alpha-quartz silicon dioxide in P3221, #154, N–P defect pair (N_O–P_Si), charge -1, spin 1/2, about C1 symmetry, nucleus: Si with 4 O at 1.60 to 1.63 Å, 2.98 Å from the atom with the most spin | HSE06 (remark: this charge is never the stable one; the isotropic part lacks core polarization) | principal ²⁹Si hyperfine value (smallest in size): 12.1 MHz | principal ²⁹Si hyperfine value (middle in size): 12.6 MHz | principal ²⁹Si hyperfine value (largest in size): 13.9 MHz
InGaZnO4 in a low-density amorphous state at 5.24 g/cm³, O atom (bonded to 1 In, 1 Ga and 1 Zn at 1.83 to 2.07 Å), quenched sample no. 7, free of defects | r2SCAN (remark: such values missed their lab check; a learned potential made the glass) | quadrupole coupling C_Q of ¹⁷O: 5.83 MHz | field-gradient asymmetry η: 0.04
hydroxylated (0001) surface of α-Al2O3 at a bridging OH coverage of 15.3 nm⁻², band of the O-H stretch of hydrogen-bonded OH bonded to two Al (one mode per cell) at the reacting site after the step O-H* + O-HfCl3* → (O)2HfCl2* + HCl (earlier: HfCl4 binds at O-H and loses Cl as HCl), cell area 1.4 nm² | r2SCAN+rVV10 (remark: not checked against measurements; the product may have lower forms) | infrared intensity (per cell, field normal to the surface): 0.0 km/mol
bare (-111) surface of monoclinic HfO2, F atom (bonded to C; one of 3 alike) of intact adsorbed CF4, adsorbate coverage of 0.76 per nm² | HSE06 ΔSCF on r2SCAN+rVV10 geometries (remark: not checked against measurements) | core-level F 1s binding-energy shift (relative to F bonded to C in gaseous CF4): -0.18 eV
bare Ru(0001) surface, bis(ethylcyclopentadienyl)ruthenium adsorbed on a full inhibitor layer of butanoic acid (bound by nPrCOOH → C4H7O2* + ½ H2; 6.3 per nm²), 1.57 nm² supercell | optB88-vdW//r2SCAN+rVV10 (remark: not checked against measurements) | molecular adsorption energy (negative if bound): -0.74 eV
otherwise H-covered Si(110), band of the bend of SiH bonded to three Si (mixed with the bend of H bonded to Ge and Si; 2 modes per cell) at the reacting site after the step GeH3* → GeH* + H2(g) (at two bonded surface atoms (Si-GeH3 and Si-H)), 1.3 nm² cell | PBEsol (remark: not checked against measurements; the product may have lower forms) | infrared intensity (per cell, field normal to the surface): 1.1 km/mol
a-Si3N4 with 4.3 NH2/nm² and 4.3 NH/nm², reaction [C2H3O2]* + Hf(OiPr)4 → OiPr* + [C2H3O2]Hf(OiPr)3 (Hf(OiPr)4 = tetraisopropoxohafnium) at a full inhibitor layer of acetic acid (bound by AcOH + NH2* → C2H3O2* + NH3; 4.3 per nm²), less one molecule per cell,, 1.16 nm² supercell | optB88-vdW//r2SCAN+rVV10 (remark: not checked against measurements; crowded by its periodic images; from a constrained structure, not a true saddle; its edge-sharing tetrahedra may be unusually reactive; one patch of a glass that a learned potential made; the slab has a lower form) | activation barrier (from the adsorbed state): 1.97 eV
reaction Mo((CH3)3CN)2(N(CH3)2)2* → Mo(CH3C(CH2)(CH3)N)((CH3)3CN)(N(CH3)2)2* + H* on Mo(110) | rev-vdW-DF2 (remark: this method puts whole depositions too far uphill) | reaction energy (each species adsorbed separately): -0.40 eV